{"compound": "Mn4Al3In", "space_group": "I4/mmm", "method": "DFT (PBEsol)", "energy of mixing ΔE_mix (reference states: MnAl and MnIn, both in space group P4/mmm) [meV per atom]": 52.02, "Hill-averaged Poisson ratio": 0.254, "polycrystalline longitudinal sound velocity [km s⁻¹]": 6.212, "isotropic aggregate VS [km s⁻¹]": 3.568, "Debye temperature from elastic constants [K]": 493.4}